Calculated properties

Calculations on the (10-11) surface of IrSb [P63/mmc] (ending in Sb over Ir and, on the other side, ending in Ir over Sb) with r²SCAN yield a mean surface energy of 1.31 J/m² and a mean tensile surface stress averaged over directions of 1.2 N/m.
Calculations on a (11$\bar{2}$0)-oriented surface of Mn$_3$SbTe$_3$ [P6$_3$/m] (outermost layer Mn (out of MnTe), subsurface Te (out of MnTe), Te (out of MnTe), Te, Mn (out of MnTe) and Mn and, on the other side, outermost layer Te (out of MnTe), subsurface Mn (out of MnTe), Mn (out of MnTe), Te, Te (out of MnTe) and Mn) with r2SCAN+rVV10 yield a mean surface energy of 0.48 J/m² and a mean tensile surface stress averaged over directions of 0.3 N/m.
With r2SCAN+U, we obtain for the (210) surface of CrTiMoO6 [P42nm] (ending in 3 O over CrTiMo and, on the other side, ending in 3 O over 3 O, CrTiMo and 3 O) a mean surface energy of 1.18 J/m², a filled surface states above valence top of 0.45 eV and a mean tensile surface stress averaged over directions of 1.0 N/m.
Calculations on the (011) surface of Y3Ir2PdIn2Sn [Amm2] (ending in Sn over Ir and, on the other side, ending in YPdIn over In) with r²SCAN yield a mean surface energy of 1.31 J/m² and a mean tensile surface stress averaged over directions of 1.1 N/m.
Calculations on a (0001)-oriented surface of Ca$_2$MnIr$_3$ [R$\bar{3}$m] (outermost layer Mn, subsurface Ca and, on the other side, outermost layer Ca, subsurface 3 Ir) with r²SCAN yield a mean surface energy of 1.39 J/m² and a mean tensile surface stress averaged over directions of 2.8 N/m.
With r²SCAN, we obtain for the (010) surface of V5Si [Cmmm] (ending in VSi over V and, on the other side, ending in V over V and V) a mean surface energy of 2.26 J/m² and a mean tensile surface stress averaged over directions of 2.1 N/m.
Calculations on a (10$\bar{1}$4)-oriented surface of Cu$_3$Cr$_8$SnS$_{16}$ [R3m] (outermost layer half a plane of Cu, subsurface Cr$_4$S$_8$) with r²SCAN yield a mean surface energy of 0.63 J/m² and a mean tensile surface stress averaged over directions of 0.0 N/m.
Calculations on the (100) surface of Co3Ga2Al [P4/mmm] (ending in 3 Co over Ga2Al and, on the other side, ending in Ga2Al over 3 Co) with r²SCAN yield a mean surface energy of 2.41 J/m² and a mean tensile surface stress averaged over directions of 2.6 N/m.
With r²SCAN, we obtain for a (110)-oriented surface of L12 Pt$_3$Al (outermost layer PtAl, subsurface 2 Pt and, on the other side, outermost layer 2 Pt, subsurface PtAl) a mean surface energy of 2.05 J/m² and a mean tensile surface stress averaged over directions of 1.0 N/m.
Calculations on the (0001) surface of TaNb2B6 [P6/mmm] (ending in 2 B over Ta and, on the other side, ending in Nb over 2 B and Nb) with r²SCAN yield a mean surface energy of 2.82 J/m² and a mean tensile surface stress averaged over directions of 1.5 N/m.
Calculations on the (100) surface of Bi12TiO20 [I23] (ending in 2 O over 4 Bi and, on the other side, ending in 2 O over Bi2O2) with r²SCAN yield a mean surface energy of 0.63 J/m², a filled surface states above valence top of 0.39 eV, an empty surface states below conduction bottom of 0.18 eV and a mean tensile surface stress averaged over directions of -0.2 N/m.
With r²SCAN, we obtain for a (014)-oriented surface of PtSi$_3$P$_2$ [P1] (outermost layer PtSi$_3$P$_2$, subsurface PtSi$_3$P$_2$) a mean surface energy of 1.58 J/m² and a mean tensile surface stress averaged over directions of 0.3 N/m.
Calculations on a (011)-oriented surface of sodium lithium carbonate (NaLiCO$_3$) [P1] (outermost layer Li, subsurface Li$_2$O and, on the other side, outermost layer Na, subsurface O) with r²SCAN yield a mean surface energy of 0.67 J/m², a filled surface states above valence top of 0.47 eV and a mean tensile surface stress averaged over directions of 0.8 N/m.
With r²SCAN, we obtain for the (001) surface of Y2CdGe2 [P4/mbm] (ending in 2 Y over CdGe2 and, on the other side, ending in CdGe2 over 2 Y) a mean surface energy of 1.70 J/m² and a mean tensile surface stress averaged over directions of 0.0 N/m.
With r2SCAN+U, we obtain for a (10$\bar{1}$1)-oriented surface of V$_3$MoO$_6$ [R3] (outermost layer O, subsurface V, O and Mo and, on the other side, outermost layer O, subsurface V, O and V) a mean surface energy of 2.00 J/m², a filled surface states above valence top of 0.27 eV and a mean tensile surface stress averaged over directions of -0.1 N/m.
With r²SCAN, we obtain for a (110)-oriented surface of cubic Laves phase ScIr$_2$ (outermost layer ScIr, subsurface Ir and, on the other side, outermost layer Ir, subsurface ScIr) a mean surface energy of 2.27 J/m² and a mean tensile surface stress averaged over directions of 2.3 N/m.
Calculations on a (100)-oriented surface of Ba$_3$LaB$_{24}$ [P4/mmm] (outermost layer Ba$_3$La, subsurface 4 B and, on the other side, outermost layer 4 B, subsurface 16 B) with r²SCAN yield a mean surface energy of 2.31 J/m² and a mean tensile surface stress averaged over directions of -0.9 N/m.
With r²SCAN, we obtain for a (100)-oriented surface of beta-Y$_5$Mg$_{24}$ (outermost layer Y, subsurface 2 Mg and, on the other side, outermost layer 2 Mg, subsurface 4 Mg) a mean surface energy of 0.89 J/m² and a mean tensile surface stress averaged over directions of 0.4 N/m.
With r²SCAN, we obtain for a (11$\bar{2}$1)-oriented surface of CaPdPb [P$\bar{6}$2m] (outermost layer half a plane of Pd, subsurface 2 Pd and, on the other side, outermost layer half a plane of Pd, subsurface Pb) a mean surface energy of 0.80 J/m² and a mean tensile surface stress averaged over directions of 0.9 N/m.
Calculations on the (111) surface of ScRhZn4 [F-43m] (ending in 3 Zn over Rh and, on the other side, ending in Sc over Zn) with r²SCAN yield a mean surface energy of 1.59 J/m² and a mean tensile surface stress averaged over directions of 2.6 N/m.
With r²SCAN, we obtain for a (110)-oriented surface of Ag$_2$InBSe$_4$ [I$\bar{4}$] (outermost layer AgBSe$_2$, subsurface Se and, on the other side, outermost layer Se, subsurface AgIn) a mean surface energy of 0.29 J/m² and a mean tensile surface stress averaged over directions of 0.6 N/m.
With r²SCAN, we obtain for a (001)-oriented surface of Y$_2$Pd$_5$Si$_2$ [P4/mmm] (outermost layer 2 Pd, subsurface Si and, on the other side, outermost layer YPd, subsurface 2 Pd) a mean surface energy of 1.54 J/m² and a mean tensile surface stress averaged over directions of 0.7 N/m.
Calculations on a (011)-oriented surface of Ag$_2$PbGeS$_4$ [Ama2] (outermost layer Pb$_2$S, subsurface 2 S and, on the other side, outermost layer S, subsurface Ge) with r²SCAN yield a mean surface energy of 0.44 J/m² and a mean tensile surface stress averaged over directions of -0.1 N/m.
With r²SCAN, we obtain for YMn4Al8 (1 1 0) [I4/mmm] (top layer 2 Mn, then 2 Al and, on the other side, top layer 2 Al, then 2 Al and YMn2) a mean surface energy of 1.76 J/m² and a mean tensile surface stress averaged over directions of 0.7 N/m.
Calculations on a (110)-oriented surface of Sc$_2$Sb [P4/nmm] (outermost layer ScSb, subsurface Sc and, on the other side, outermost layer Sc, subsurface ScSb) with r²SCAN yield a mean surface energy of 1.10 J/m² and a mean tensile surface stress averaged over directions of 0.9 N/m.
Calculations on a (111)-oriented surface of Ni$_9$AlB$_8$ [Cmcm] (outermost layer Ni (out of Ni$_3$B$_2$), subsurface Ni and, on the other side, outermost layer Ni$_2$B$_2$ (out of Ni$_3$B$_2$), subsurface Ni) with r²SCAN yield a mean surface energy of 2.25 J/m² and a mean tensile surface stress averaged over directions of 2.5 N/m.
Calculations on a (11$\bar{1}$)-oriented surface of Cu$_2$HgSnSe$_3$S [Cm] (outermost layer S, subsurface Cu and, on the other side, outermost layer Hg, subsurface Se) with r²SCAN yield a mean surface energy of 0.49 J/m² and a mean tensile surface stress averaged over directions of 0.7 N/m.
Calculations on SmAg2Si2 (1 0 1) [I4/mmm] (top layer Sm, then Ag and, on the other side, top layer Ag, then Si) with r²SCAN yield a mean surface energy of 1.43 J/m² and a mean tensile surface stress averaged over directions of 0.6 N/m.
Calculations on a (010)-oriented surface of Y$_4$PTe$_3$ [Cmmm] (outermost layer Y, subsurface 2 Te and, on the other side, outermost layer Y$_2$PTe, subsurface Y) with r2SCAN+rVV10 yield a mean surface energy of 0.69 J/m² and a mean tensile surface stress averaged over directions of 1.5 N/m.
With r²SCAN, we obtain for a (10$\bar{1}$0)-oriented surface of Ca$_5$V$_3$O$_{12}$(O$_2$) [P6$_3$/m] (outermost layer Ca, subsurface O and, on the other side, outermost layer CaO$_2$, subsurface Ca$_2$O$_3$) a mean surface energy of 0.79 J/m² and a mean tensile surface stress averaged over directions of 0.0 N/m.
With r²SCAN, we obtain for the (10-11) surface of AlZr4N3 [P63/mmc] (ending in Al over Zr, Zr, N, ZrN, Al (out of AlZr), N, Zr (out of AlZr), Zr, Zr (out of ZrN), Zr, N, N, N and ZrN and, on the other side, ending in Zr over N (out of ZrN), Al (out of AlZr), Zr, Zr, Zr, N, N, ZrN, AlZr, N and Zr) a mean surface energy of 2.00 J/m² and a mean tensile surface stress averaged over directions of 2.9 N/m.
Calculations on a (111)-oriented surface of AlTi$_7$N$_8$ [Fm$\bar{3}$m] (outermost layer half a plane of Ti, subsurface 4 N) with r²SCAN yield a mean surface energy of 3.37 J/m² and a mean tensile surface stress averaged over directions of -0.2 N/m.